Formula; System; Functional; Number of gauche torsions along the tails, Ng [per cell]; Mean count of surface attachment bonds [per molecule]; avg. bond length, adsorbate O to substrate Ga [Å]
unpassivated (010) face of β-Ga2O3; ordered monolayer of the carboxylic acid C13H26O2 (R-COOH → RCOO* + H*, R = dodecyl, H* on a surface anion), 4.37 molecules per nm², 3 per cell; rev-vdW-DF2; 0; 1.67; 2.01